Simulation summary

DFT (PBE) gives InBN2 [No. 156] an E_form of 0.21 eV/atom.
r2SCAN meta-GGA gives In4P2SbAs [P-4m2] (1 + 1 superlattice) (remark: doubtful: the gap is so narrow that the bands may be inverted) an average electron effective mass of 0.02 m_0.
r2SCAN meta-GGA predicts that ordered Hf0.25Zr0.25Ti0.5Si [No. 6] (periodic 1/1 multilayer) has a Zr–neighbour distance averaged over the 7 closest atoms of 2.724 Å and a Hf–neighbour distance averaged over the 7 closest atoms of 2.713 Å.
DFT (PBEsol) gives AlInGa4P6 [No. 156] (periodic 1/1 multilayer) an E_form of -0.38 eV/atom.
MACE-MPA-0 (machine-learned potential) predicts that InNaO [No. 123] has a VRH shear modulus G of 37.91 GPa, a Young's modulus (Voigt–Reuss–Hill average) of 94.33 GPa, an elastic modulus C11 of 86.03 GPa, an elastic modulus C12 of 39.71 GPa, an elastic modulus C13 of 22.75 GPa and an elastic modulus C33 of 251.0 GPa.
DFT (PBE) predicts that MnFeCo2Pt2Ni2 [P4/mmm] (2 + 2 superlattice) has a net magnetic moment μ of 1.38 Bohr magnetons per atom.
r2SCAN meta-GGA predicts that a sheet of MnS2 (two layers, parallel, S over S) has a VBM depth below vacuum of 5.76 eV.
GFN1-xTB (tight binding) gives ordered Hf0.5Ti0.5VCN [No. 123] (periodic 1/1 multilayer) a bulk elastic modulus of 230 GPa.
PBE+D3(BJ) predicts that a sheet of InGaSSe has a computed direct gap Eg,dir of 1.365 eV.
DFT (PBEsol) predicts that ordered AgTa0.5Nb0.5O3 [No. 155] (periodic 2/2 multilayer) has an E_form of -1.99 eV/atom.
MACE-MPA-0 (machine-learned potential) predicts that Mg2SeSO2 [No. 160] (periodic 1/1 multilayer) has an E_form of -1.30 eV/atom.
PW91 gives ordered CdTe0.5Se0.5 [No. 129] (periodic 2/2 multilayer) (remark: doubtful) an electronic density of states near the Fermi level (within about 0.4 eV) of 0.278 states/eV per atom.
DFT (PBE) gives MnFeCo6 [Pmm2] (2 + 2 superlattice) (remark: doubtful) a V/N of 10.9 Å3/atom.
MACE-MPA-0 (machine-learned potential) predicts that W2CrMoN4 [P-6m2] (2 + 2 superlattice) has a V/N of 9.7 Å3/atom.
HSE06@PBE predicts that a sheet of InGaS2 (two layers, turned 180°, S over S) (remark: doubtful) has a VBM depth below vacuum of 6.93 eV.
r2SCAN meta-GGA predicts that AgAlSeS [No. 24] (periodic 1/1 multilayer) (remark: doubtful: it includes the strain energy of another functional's geometry) has an E_form of -0.82 eV/atom.
DFT (PBE) gives TaTiNb2C2 [P3m1] (2 + 2 superlattice) an E_form of -0.60 eV/atom.
PBE+D3(BJ) predicts that a freestanding sheet of InSe (indium monoselenide) (bilayer, 0° twist, Se at the hollow site) has an a-axis lattice constant of 4.032 Å, an average nearest-neighbor distance of 2.662 Å, an out-of-plane distance between the outermost atoms of 13.71 Å and a centre-to-centre interlayer spacing of 8.326 Å.
MACE-MPA-0 (machine-learned potential) predicts that Ti2Mo2CN3 [P3m1] has a V/N of 10.1 Å3/atom.
B3LYP+D3(BJ)-ATM predicts that hexagonal Gd2O3 [P-3m1] has a maximum site-projected spin moment of 6.840 μ_B.
PW91 gives a sheet of PtSe2 a computed bandgap energy of 1.32 eV.
DFT (PBE) gives GaScAs2 [No. 160] an average electron effective mass of 0.08 m_0.
r2SCAN meta-GGA predicts that ordered Ta0.5Nb0.5C [No. 25] has a V/N of 11.6 Å3/atom.
LAK predicts that FeCuNi2 [No. 10] (remark: doubtful: it includes the strain energy of another functional's geometry) has an E_form of 0.05 eV/atom.